DFT results

| Crystal | System | Method | Remark | Energy of the proposed path's top relative to the gas-phase reactant [eV] |
|---|---|---|---|---|
| bond-breaking step MoO2Br2* → MoO2Br* + Br* on silicon-precovered molybdenum (110), 10.7 Si nm⁻² | 1.12 nm² cell | rev-vdW-DF2 | this method missed its lab check on clean surfaces' barriers; no saddle, as the path falls straight to the products; the top lies below the separated reactants or products | -2.41 |